r2SCAN+rVV10 run on AuAl5Te8 (space group P-42m, #111) finished: n-type DOS effective mass = 0.63 mₑ, effective density of states in the conduction band at room temperature = 1.3e+19 cm^-3, energy difference between the first and second conduction bands = 0.00 eV, hole effective mass = 0.76 mₑ, hole DOS effective mass = 2.6 mₑ, NV (300 K) = 1.1e+20 cm^-3
r2SCAN+rVV10 run on Cs3KSb2O5 (space group Cm) finished: n-type DOS effective mass = 2.7 mₑ, effective density of states in the conduction band at room temperature = 1.1e+20 cm^-3, energy difference between the first and second conduction bands = 0.32 eV, hole effective mass = 4.0 mₑ, hole DOS effective mass = 7.8 mₑ, NV (300 K) = 5.5e+20 cm^-3
r2SCAN+rVV10 run on Cs2InSb (space group Amm2, #38) finished: n-type DOS effective mass = 1.6 mₑ, effective density of states in the conduction band at room temperature = 5.1e+19 cm^-3, energy difference between the first and second conduction bands = 1.04 eV, hole effective mass = 1.5 mₑ, hole DOS effective mass = 2.2 mₑ, NV (300 K) = 8.3e+19 cm^-3
r2SCAN meta-GGA run on Sr2FeN2 (space group C2/m, #12) finished: n-type DOS effective mass = 2.4 mₑ, effective density of states in the conduction band at room temperature = 9.3e+19 cm^-3, separation between the lowest conduction band and the next one of the same spin = 0.04 eV, hole effective mass = 2.4 mₑ, hole DOS effective mass = 3.1 mₑ, NV (300 K) = 1.4e+20 cm^-3
r2SCAN+U run on RbCeCr2O8 (space group C2/m, #12) finished: n-type DOS effective mass = 1.5 mₑ, effective density of states in the conduction band at room temperature = 4.4e+19 cm^-3, separation between the lowest conduction band and the next one of the same spin = 0.08 eV, E_CBM(opposite spin) − E_CBM = 0.16 eV, hole effective mass = 7.4 mₑ, hole DOS effective mass = 8.8 mₑ
r2SCAN meta-GGA run on KTlSO4 (space group P21/m) finished: n-type DOS effective mass = 2.0 mₑ, effective density of states in the conduction band at room temperature = 7e+19 cm^-3, energy difference between the first and second conduction bands = 0.23 eV, hole effective mass = 6.4 mₑ, hole DOS effective mass = 8.1 mₑ, NV (300 K) = 5.8e+20 cm^-3
r2SCAN+U run on Mn2UNpO8 (space group Cmmm, #65) finished: n-type DOS effective mass = 3.7 mₑ, effective density of states in the conduction band at room temperature = 1.8e+20 cm^-3, separation between the lowest conduction band and the next one of the same spin = 0.18 eV, E_CBM(opposite spin) − E_CBM = 0.51 eV, hole effective mass = 0.88 mₑ, hole DOS effective mass = 0.92 mₑ
r2SCAN+U run on K4CaMn3F12 (space group Im-3m) finished: n-type DOS effective mass = 0.54 mₑ, effective density of states in the conduction band at room temperature = 1e+19 cm^-3, separation between the lowest conduction band and the next one of the same spin = 1.57 eV, hole effective mass = 6.4 mₑ, hole DOS effective mass = 12 mₑ, NV (300 K) = 1e+21 cm^-3
r2SCAN+rVV10 run on Sc2Te3 (space group Fdd2) finished: n-type DOS effective mass = 4.4 mₑ, effective density of states in the conduction band at room temperature = 2.3e+20 cm^-3, energy difference between the first and second conduction bands = 0.39 eV, hole effective mass = 0.70 mₑ, hole DOS effective mass = 1.2 mₑ, NV (300 K) = 3.4e+19 cm^-3
r2SCAN+rVV10 run on FrFe2Se3 (space group Cmcm, #63) finished: n-type DOS effective mass = 7.6 mₑ, effective density of states in the conduction band at room temperature = 5.3e+20 cm^-3, separation between the lowest conduction band and the next one of the same spin = 0.00 eV, hole effective mass = 3.4 mₑ, hole DOS effective mass = 4.8 mₑ, NV (300 K) = 2.7e+20 cm^-3
r2SCAN+rVV10 run on Ba3GaAs3 (space group Pnma, #62) finished: n-type DOS effective mass = 0.76 mₑ, effective density of states in the conduction band at room temperature = 1.7e+19 cm^-3, energy difference between the first and second conduction bands = 0.00 eV, hole effective mass = 0.81 mₑ, hole DOS effective mass = 1.3 mₑ, NV (300 K) = 3.7e+19 cm^-3
r2SCAN meta-GGA run on Ba4PtTi2O10 (space group Cmce, #64) finished: n-type DOS effective mass = 4.2 mₑ, effective density of states in the conduction band at room temperature = 2.2e+20 cm^-3, energy difference between the first and second conduction bands = 0.00 eV, hole effective mass = 4.5 mₑ, hole DOS effective mass = 4.9 mₑ, NV (300 K) = 2.7e+20 cm^-3
r2SCAN+rVV10 run on KHg2O2I (space group P6222) finished: n-type DOS effective mass = 0.56 mₑ, effective density of states in the conduction band at room temperature = 1.1e+19 cm^-3, energy difference between the first and second conduction bands = 0.55 eV, hole effective mass = 1.5 mₑ, hole DOS effective mass = 6.1 mₑ, NV (300 K) = 3.8e+20 cm^-3
r2SCAN+rVV10 run on C10H12N4O (space group P2/c, #13) finished: n-type DOS effective mass = 2.1 mₑ, effective density of states in the conduction band at room temperature = 7.7e+19 cm^-3, energy difference between the first and second conduction bands = 0.54 eV, hole effective mass = 2.2 mₑ, hole DOS effective mass = 2.5 mₑ, NV (300 K) = 9.8e+19 cm^-3
r2SCAN+U run on Pb7Fe7F34 (space group P-1, #2) finished: n-type DOS effective mass = 18 mₑ, effective density of states in the conduction band at room temperature = 2e+21 cm^-3, separation between the lowest conduction band and the next one of the same spin = 0.00 eV, E_CBM(opposite spin) − E_CBM = 0.04 eV, hole DOS effective mass = 14 mₑ, NV (300 K) = 1.4e+21 cm^-3
r2SCAN meta-GGA run on Sr(OH)I (space group C2/m, #12) finished: n-type DOS effective mass = 0.33 mₑ, effective density of states in the conduction band at room temperature = 4.8e+18 cm^-3, energy difference between the first and second conduction bands = 1.43 eV, hole effective mass = 1.4 mₑ, hole DOS effective mass = 3.8 mₑ, NV (300 K) = 1.8e+20 cm^-3
r2SCAN+U run on MgMoF5 (space group C2/c, #15) finished: n-type DOS effective mass = 7.2 mₑ, effective density of states in the conduction band at room temperature = 4.8e+20 cm^-3, separation between the lowest conduction band and the next one of the same spin = 0.25 eV, hole effective mass = 22 mₑ, hole DOS effective mass = 17 mₑ, NV (300 K) = 1.7e+21 cm^-3
r2SCAN+rVV10 run on GaSiAsSe (space group P3m1, #156) finished: n-type DOS effective mass = 1.6 mₑ, effective density of states in the conduction band at room temperature = 4.9e+19 cm^-3, energy difference between the first and second conduction bands = 0.32 eV, hole effective mass = 0.34 mₑ, hole DOS effective mass = 0.59 mₑ, NV (300 K) = 1.1e+19 cm^-3
r2SCAN+rVV10 run on Sr2CaIn2As4 (space group C2/m) finished: n-type DOS effective mass = 0.53 mₑ, effective density of states in the conduction band at room temperature = 9.8e+18 cm^-3, energy difference between the first and second conduction bands = 0.73 eV, hole effective mass = 0.58 mₑ, hole DOS effective mass = 1.1 mₑ, NV (300 K) = 2.8e+19 cm^-3
r2SCAN+rVV10 run on GeBrCl (space group P-1, #2) finished: n-type DOS effective mass = 2.6 mₑ, effective density of states in the conduction band at room temperature = 1.1e+20 cm^-3, energy difference between the first and second conduction bands = 0.49 eV, hole effective mass = 1.2 mₑ, hole DOS effective mass = 2.3 mₑ, NV (300 K) = 8.5e+19 cm^-3
r2SCAN+U run on Ba2CrNbO6 (space group P6_3/mmc, #194) finished: n-type DOS effective mass = 3.6 mₑ, effective density of states in the conduction band at room temperature = 1.7e+20 cm^-3, separation between the lowest conduction band and the next one of the same spin = 0.00 eV, hole effective mass = 7.3 mₑ, hole DOS effective mass = 14 mₑ, NV (300 K) = 1.3e+21 cm^-3
r2SCAN meta-GGA run on MgAlNpO6 (space group P-31c, #163) finished: n-type DOS effective mass = 17 mₑ, effective density of states in the conduction band at room temperature = 1.8e+21 cm^-3, energy difference between the first and second conduction bands = 0.00 eV, hole effective mass = 2.7 mₑ, hole DOS effective mass = 2.8 mₑ, NV (300 K) = 1.2e+20 cm^-3
r2SCAN meta-GGA run on NaRa2NpO6 (space group Fm-3m, #225) finished: n-type DOS effective mass = 39 mₑ, effective density of states in the conduction band at room temperature = 6e+21 cm^-3, energy difference between the first and second conduction bands = 1.03 eV, hole effective mass = 4.9 mₑ, hole DOS effective mass = 20 mₑ, NV (300 K) = 2.2e+21 cm^-3
r2SCAN meta-GGA run on kesterite Ag2ZnGeS4 finished: n-type DOS effective mass = 0.19 mₑ, effective density of states in the conduction band at room temperature = 2.1e+18 cm^-3, energy difference between the first and second conduction bands = 1.50 eV, hole effective mass = 1.1 mₑ, hole DOS effective mass = 1.6 mₑ, NV (300 K) = 4.9e+19 cm^-3
r2SCAN+U run on beta-BaV2(P2O7)2 finished: n-type DOS effective mass = 13 mₑ, effective density of states in the conduction band at room temperature = 1.2e+21 cm^-3, separation between the lowest conduction band and the next one of the same spin = 0.00 eV, E_CBM(opposite spin) − E_CBM = 1.27 eV, hole effective mass = 5.0 mₑ, hole DOS effective mass = 4.7 mₑ
r2SCAN+rVV10 run on CsK2CdCl5 (space group Immm) finished: n-type DOS effective mass = 0.55 mₑ, effective density of states in the conduction band at room temperature = 1e+19 cm^-3, energy difference between the first and second conduction bands = 1.64 eV, hole effective mass = 2.0 mₑ, hole DOS effective mass = 9.5 mₑ, NV (300 K) = 7.4e+20 cm^-3
r2SCAN+U run on Fe4OF7 (space group Cmc2_1, #36) finished: n-type DOS effective mass = 24 mₑ, effective density of states in the conduction band at room temperature = 3e+21 cm^-3, separation between the lowest conduction band and the next one of the same spin = 0.00 eV, E_CBM(opposite spin) − E_CBM = 1.76 eV, hole DOS effective mass = 26 mₑ, NV (300 K) = 3.3e+21 cm^-3
r2SCAN meta-GGA run on NaBaAsF6 (space group P312, #149) finished: n-type DOS effective mass = 1.2 mₑ, effective density of states in the conduction band at room temperature = 3.3e+19 cm^-3, energy difference between the first and second conduction bands = 0.77 eV, hole effective mass = 6.2 mₑ, hole DOS effective mass = 8.9 mₑ, NV (300 K) = 6.7e+20 cm^-3
r2SCAN meta-GGA run on RbLa2Ti2TaO10 (space group P4mm, #99) finished: n-type DOS effective mass = 1.2 mₑ, effective density of states in the conduction band at room temperature = 3.3e+19 cm^-3, energy difference between the first and second conduction bands = 0.43 eV, hole effective mass = 3.6 mₑ, hole DOS effective mass = 12 mₑ, NV (300 K) = 1e+21 cm^-3
r2SCAN meta-GGA run on K3CuF6 (space group P-1, #2) finished: n-type DOS effective mass = 35 mₑ, effective density of states in the conduction band at room temperature = 5.2e+21 cm^-3, separation between the lowest conduction band and the next one of the same spin = 0.00 eV, hole DOS effective mass = 40 mₑ, NV (300 K) = 6.3e+21 cm^-3, splitting between the top valence band and the next same-spin band = 0.00 eV
r2SCAN meta-GGA run on Ho2CrS4 (space group Pca2_1, #29) finished: n-type DOS effective mass = 0.73 mₑ, effective density of states in the conduction band at room temperature = 1.6e+19 cm^-3, separation between the lowest conduction band and the next one of the same spin = 0.16 eV, hole effective mass = 2.6 mₑ, hole DOS effective mass = 2.7 mₑ, NV (300 K) = 1.1e+20 cm^-3
r2SCAN+rVV10 run on CsRb2TlBr4 (space group P2/m, #10) finished: n-type DOS effective mass = 0.74 mₑ, effective density of states in the conduction band at room temperature = 1.6e+19 cm^-3, energy difference between the first and second conduction bands = 0.73 eV, hole effective mass = 4.9 mₑ, hole DOS effective mass = 8.9 mₑ, NV (300 K) = 6.7e+20 cm^-3